First-principles data

| Formula | Symmetry | Functional | Result |
|---|---|---|---|
| monoclinic Ce2CaRb3Se6 | #12 | r2SCAN+rVV10 | partial DOS of Ca 3d states at E_F per eV and Ca atom 0.005; partial DOS of Ce 5d states at E_F per eV and Ce atom 0.003; partial DOS of Ce 4f states at E_F per eV and Ce atom 5.44; partial DOS of Se 4p states at E_F per eV and Se atom 0.003 |
| tetragonal InCo4La7Ge12 | #83 | r2SCAN | partial DOS of Ge 4p states at E_F per eV and Ge atom 0.20 |
| TiTa | P21/m | r2SCAN | partial DOS of Ti 3d states at E_F per eV and Ti atom 1.07; partial DOS of Ta 5d states at E_F per eV and Ta atom 0.84 |
| orthorhombic CuBaSb3 | #63 | r2SCAN+rVV10 | partial DOS of Ba 5d states at E_F per eV and Ba atom 0.26; partial DOS of Cu 3d states at E_F per eV and Cu atom 0.13; partial DOS of Sb 5s states at E_F per eV and Sb atom 0.057; partial DOS of Sb 5p states at E_F per eV and Sb atom 0.47 |
| hexagonal Al2Pd3Hf3 | #193 | r2SCAN | partial DOS of Hf 5d states at E_F per eV and Hf atom 0.70; partial DOS of Pd 4d states at E_F per eV and Pd atom 0.17; partial DOS of Al 3p states at E_F per eV and Al atom 0.39 |
| Cu2HgSnTe4 | I-42m | r2SCAN+rVV10 | partial DOS of Cu 3d states at E_F per eV and Cu atom 0.027; partial DOS of Hg 5d states at E_F per eV and Hg atom 0.003; partial DOS of Sn 5s states at E_F per eV and Sn atom 0.005; partial DOS of Sn 5p states at E_F per eV and Sn atom 0.003; partial DOS of Te 5s states at E_F per eV and Te atom 0.001; partial DOS of Te 5p states at E_F per eV and Te atom 0.034 |
| V4Cr3Fe | P4/mmm | r2SCAN | partial DOS of V 3d states at E_F per eV and V atom 0.60; partial DOS of Cr 3d states at E_F per eV and Cr atom 0.42; partial DOS of Fe 3d states at E_F per eV and Fe atom 0.39 |
| tetragonal Ag9PtPd2 | #123 | r2SCAN | partial DOS of Pd 4d states at E_F per eV and Pd atom 0.18; partial DOS of Pt 5d states at E_F per eV and Pt atom 0.23; partial DOS of Ag 4d states at E_F per eV and Ag atom 0.058 |
| La3Fe2Ge7 | Cmmm | r2SCAN | partial DOS of La 5d states at E_F per eV and La atom 0.41; partial DOS of La 4f states at E_F per eV and La atom 0.098; partial DOS of Fe 3d states at E_F per eV and Fe atom 0.89; partial DOS of Ge 4s states at E_F per eV and Ge atom 0.050; partial DOS of Ge 4p states at E_F per eV and Ge atom 0.30 |
| Sn4AsTe3 | P4/mmm | r2SCAN+rVV10 | partial DOS of Sn 5s states at E_F per eV and Sn atom 0.16; partial DOS of Sn 5p states at E_F per eV and Sn atom 0.18; partial DOS of As 4s states at E_F per eV and As atom 0.031; partial DOS of As 4p states at E_F per eV and As atom 0.66; partial DOS of Te 5s states at E_F per eV and Te atom 0.020; partial DOS of Te 5p states at E_F per eV and Te atom 0.31 |
| tetragonal IrW2V5 | #139 | r2SCAN | partial DOS of V 3d states at E_F per eV and V atom 0.41; partial DOS of W 5d states at E_F per eV and W atom 0.24; partial DOS of Ir 5d states at E_F per eV and Ir atom 0.14 |
| orthorhombic SnGaHf | #63 | r2SCAN | partial DOS of Hf 5d states at E_F per eV and Hf atom 0.75; partial DOS of Ga 4s states at E_F per eV and Ga atom 0.055; partial DOS of Ga 4p states at E_F per eV and Ga atom 0.21; partial DOS of Sn 5s states at E_F per eV and Sn atom 0.034; partial DOS of Sn 5p states at E_F per eV and Sn atom 0.24 |